Computed values

[rev-vdW-DF2] SiO2(101) (α-cristobalite, 4.9 single silanols/nm²), band of the Si-O stretch of O bonded to Hf and Si (mixed with the Hf-O stretch of O bonded to Hf and Si; one mode per cell) at the reacting site after the step O-H* + Hf(MeCp)2Me(OMe) → O-Hf(MeCp)Me(OMe)* + MeCpH, 1.6 nm² cell (remark: such values missed their lab check in r2SCAN+rVV10; the product may have lower forms): harmonic frequency = 1032 cm-1